First-principles data

According to r²SCAN+rVV10, a neutral W vacancy (site 1 of 2) in TaNbW2S8 in P3m1 (36-atom cell, from the pure elements) has an energy of formation of 5.71 eV.
According to PBEsol, a neutral vacant Sc site (site 2 of 2) in Sc2S in No. 186 (24-atom cell, Sc-rich) has an energy of formation of 2.35 eV.
At the LDA level, a neutral Ti-on-Nb antisite in Ti5NbC3N3 in P3m1 (48-atom cell, from the pure elements) (remark: doubtful: it includes the strain energy of another functional's geometry) shows an energy of formation of -1.08 eV.
At the PET-MAD-S 1.6 (machine-learned potential) level, a neutral vacant Si site (next to 2 Ge and 2 Si) in ordered Ge0.25Si0.75 in No. 59 (32-atom cell, Si-rich) shows an energy of formation of 3.58 eV.
At the OFR2 level, a neutral Au-on-Zr antisite defect in HfZrAuAg in No. 99 (32-atom cell, from the pure elements) (remark: doubtful: it includes the strain energy of another functional's geometry) shows an energy of formation of 0.76 eV.
At the r²SCAN+SOC level, a neutral Sc-on-Al antisite (site 2 of 2) in Sc3GaAl2N6 in Pm (24-atom cell, from the pure elements) shows an energy of formation of -1.55 eV.
At the PBEsol level, a neutral interstitial Li atom in Sr2SiS4 in No. 40 (28-atom cell, from the pure elements) (remark: doubtful) shows an energy of formation of 0.27 eV.
According to HSE06, a neutral interstitial H atom in Ir2RhGa4 in No. 139 (28-atom cell, from the pure elements) (remark: doubtful: it includes the strain energy of another functional's geometry) has an energy of formation of 0.53 eV.
At the PBEsol level, a neutral vacant La site (next to 3 P and 3 Te) in La8P3NTe4 in No. 166 (32-atom cell, from the pure elements) shows an energy of formation of 4.01 eV.
At the r²SCAN+SOC level, a neutral interstitial F atom in In3Al2N3As2 in No. 8 (30-atom cell, from the pure elements) shows an energy of formation of -2.83 eV.
According to BEEF-vdW, a neutral interstitial Li atom in Be3CdZn3S7 in No. 160 (42-atom cell, from the pure elements) (remark: doubtful: it includes the strain energy of another functional's geometry) has an energy of formation of 0.63 eV.
At the HSE06 level, a neutral vacant Te site (site 7 of 10) in Nb3Te5 in No. 1 (32-atom cell, Te-rich) (remark: doubtful: it includes the strain energy of another functional's geometry) shows an energy of formation of 3.13 eV.